[vdW-DF3-opt1] MgCa2Se3 (space group Immm, no. 71): mh* (harmonic average over directions) = 0.416 mₑ
[TM] Ni4ZrHf (space group F-43m, no. 216), neutral Zr vacancy (V_Zr), 24-atom simulation cell, with respect to the elemental phases (remark: doubtful: it includes the strain energy of another functional's geometry): E_form = 1.49 eV
[LDA] Ti5Hf2N7 (space group R-3m, no. 166), Pb atom occupying a Ti lattice site (Pb_Ti) (site 3 of 3), with 6.67% lead: electronic density of states near the Fermi level (within about 0.4 eV) = 0.387 states/eV per atom
[rev-vdW-DF2] PdTa2S6 (space group C2/m, no. 12): electronic density of states near the Fermi level (within about 0.4 eV) = 0.129 states/eV per atom
[GFN1-xTB (tight binding)] Si5C (space group P-6m2, no. 187), O atom occupying a C lattice site (O_C), with 16.7% oxygen: electronic density of states near the Fermi level (within about 0.4 eV) = 0.191 states/eV per atom
[LDA] Rh3CaO4 (space group Pm-3n, no. 223): electronic density of states near the Fermi level (within about 0.4 eV) = 0.949 states/eV per atom
[HSE06] GaCuLa (space group P31m, no. 157), Mg atom occupying a Cu lattice site (Mg_Cu) (next to 3 Ga and 6 La), 1 in every 18 substituted: substitution energy = 0.89 eV
[HSE06] WSnO5 (space group C2, no. 5), In atom occupying a Sn lattice site (In_Sn), 1 in every 4 substituted: calculated energy gap between occupied and unoccupied states = 2.219 eV, net spin magnetic moment per cell = 1 μ_B, maximum local spin moment = 0.755 μ_B
[SevenNet-0 (machine-learned potential)] Ni3GeSi2 (space group P2_1/m, no. 11) (remark: without LO-TO splitting): top zone-centre optical mode = 387 cm^-1
[HSE06] Co6Ga5Ge (space group Cmmm): electronic density of states near the Fermi level (within about 0.4 eV) = 0.309 states/eV per atom, spin polarisation near the Fermi level = -12.93 %, maximum local spin moment = 0.995 μ_B
[r²SCAN] Ir3HfCa2 (space group P6_3/mmc, no. 194), neutral Hf vacancy (V_Hf), 36-atom simulation cell, with respect to the elemental phases: E_form = 3.59 eV
[mBEEF] tetragonal WBaO4: formation energy = -2.93 eV atom⁻¹ [measured: formation enthalpy = -2.947 eV/atom (298 K)]